DFT results

Sn2GeSi5 [R3m], P substituting for Si (site 5 of 5), 1 in 20; PBEsol (remark: doubtful: it includes the strain energy of another functional's geometry); substitution energy 0.32 eV
pyrochlore La2Ti2O7 [Fd-3m], substitutional Sn impurity at the Ti site (Sn_Ti), sublattice concentration 1/8; PBEsol; substitution energy 4.11 eV
In4TeSe2S [P3m1], Sb substituting for Te, 1 in 4; SevenNet-0+D3(BJ) (machine-learned potential); substitution energy 0.99 eV
FeNiAs4 [R-3m], substitutional Ge impurity at the As site (Ge_As) (4-fold site), sublattice concentration 1/16; MS2 (remark: doubtful: it includes the strain energy of another functional's geometry); substitution energy -0.11 eV